DFT results

At the r2SCAN+U with independent particles and HSE06's gap, where absorption reaches 1 per μm level, Fe9O10 (iron oxide) (P-1) (gap: HSE06, wavelength: 589, thickness: 500) (remark: by direct transitions alone, 0.11 eV above the indirect gap) shows a photon energy at which absorption reaches 1 per μm of 1.80 eV.
According to r2SCAN+U with independent particles and HSE06's gap, where absorption reaches 1 per μm, Nd4Ni3MnO12 (neodymium nickel manganese oxide) (P-1) (gap: HSE06, wavelength: 633, thickness: 200) (remark: by direct transitions alone, 0.25 eV above the indirect gap) has a photon energy at which absorption reaches 1 per μm of 1.45 eV.